Computed values

Formula	Symmetry	Case	Theory	Remark	Surface energy [J/m²]	measured
CaZrAl2Pb2(100) slab	I4mm	6.4 Å film	LDA	-	1.1	-
Cd2STe(11-20) slab	P3m1	6.5 Å film	GGA-PBE	doubtful: it includes the strain energy of another functional's geometry	0.2	-
Hf3Zr2(001) slab	C2/m	14.5 Å film	PET-OMat-S (machine-learned potential)	-	1.8	-
Nb2S5	C2	(100) surface, 19.5 Å film	r²SCAN	-	0.2	-
RhCo(001) slab	C2/m	15.8 Å film	r²SCAN	doubtful: it includes the strain energy of another functional's geometry	2.3	-
WMo3(110) slab	P4/mmm	4.5 Å film	PET-OMAD-S (machine-learned potential)	-	3.0	-
HfMoN2	P-6m2	(11-20) surface, 5.4 Å film	r²SCAN	-	1.1	-
Cd4SeTe3(11-20) slab	R3m	4.6 Å film	PET-MAD-S 1.6 (machine-learned potential)	-	0.2	-
CdZnSe2	P3m1	(11-20) surface, 6.2 Å film	PW91	doubtful: it includes the strain energy of another functional's geometry	0.2	-
α-quartz silicon dioxide(0001) slab	P3_121	11.0 Å film	SevenNet-0+D3(BJ) (machine-learned potential)	-	2.4	SiO2 (quartz, P3121): mean surface energy 0.78 J/m² (powder)
RhIrO4(010) slab	Cmmm	12.7 Å film	MACE-MPA-0 (machine-learned potential)	-	0.8	-
ilmenite nickel titanium oxide(0001) slab	-	9.0 Å film	LDA	doubtful: it includes the strain energy of another functional's geometry	1.3	-